First-principles data

[MACE-MPA-0 (machine-learned potential)] Ni2CuAl4 (R-3m): G_H = 66.98 GPa, Young's modulus (Voigt–Reuss–Hill average) = 172.2 GPa, elastic stiffness c11 = 239.4 GPa, elastic stiffness c12 = 97.81 GPa, elastic stiffness c13 = 72.16 GPa, elastic stiffness c33 = 244.5 GPa
[SCAN] monoclinic MgV₂O₆ (C2/m): ΔH_f = -2.69 eV per atom; vs measured: formation enthalpy -2200.5 kJ/mol (298 K)
[PET-MAD-S 1.6 (machine-learned potential)] monoclinic Y₄Li₄Se₃STe₄ (Pm): bulk elastic modulus = 48 GPa
[HSE06] orthorhombic Mg₅OSe₄ (Immm): calculated energy gap = 2.25 eV
[r2SCAN] Li8TeSe3O16 (P2): CBM effective mass = 0.83 mₑ
[r2SCAN] trigonal Hf₂CoCu₃Al₂ (P3m1): unit-cell parameter a = 4.132 Å, lattice constant c = 7.976 Å, mass density = 9.299 g cm⁻³, mean NN distance = 2.509 Å
[HSE06+D3(BJ)] monoclinic SbS₂ (C2/m), -1.5% biaxial strain parallel to (001): calculated minimum direct band gap = 2.145 eV
[rev-vdW-DF2] trigonal V₂Pt₃S₄Se₆ (P3m1), +0.75% biaxial strain parallel to (0001): DOS near E_F (about ±0.4 eV) = 0.496 states/eV per atom, spin polarisation in the vicinity of the Fermi level = 65.95 %, maximum local spin moment = 1.361 Bohr magnetons, elastic strain energy = 0.913 meV per atom, half-trace of the in-plane stress tensor (compression negative) = 0.889 GPa
[HSE06] monoclinic Ti₄CoAl₃ (Cm), +0.5% biaxial strain parallel to (001): calculated energy gap = 0.00 eV
[AM05] orthorhombic Zr₅TiGa₂C₂ (Amm2): DOS near E_F (about ±0.2 eV) = 0.771 states/eV per atom
[rev-vdW-DF2] monoclinic HfSn₂PtS₈ (P2/m), at the lattice parameters of HfSn₂PtSe₈ (remark: doubtful): hole conductivity effective mass (directional harmonic mean) = 1.208 mₑ
[r2SCAN] V2NbGa2 (P4/mbm): mass density = 7.456 g cm⁻³, mean NN distance = 2.505 Å, unit-cell parameter a = 6.781 Å, lattice constant c = 3.238 Å, ⟨d⟩ from the V site to its 6 NNs = 2.585 Å
[optB88-vdW] monoclinic VSSe (Cm) (remark: doubtful: it includes the strain energy of another functional's geometry): ΔH_f = -1.01 eV per atom
[PBEsol] tetragonal Nb₄P₅ (I4/m): DOS near E_F (about ±0.2 eV) = 0.546 states/eV per atom
[r2SCAN] Nb5CuAl4 (P4/mmm): volume per atom = 16.3 Å3/atom
[r2SCAN] Cu2MgSnS2Se2 (C2): mass density = 4.598 g cm⁻³, mean NN distance = 2.369 Å, unit-cell parameter a = 12.45 Å, b-axis length = 5.649 Å, lattice constant c = 5.663 Å, angle between the a and c axes of the conventional cell = 116.8 °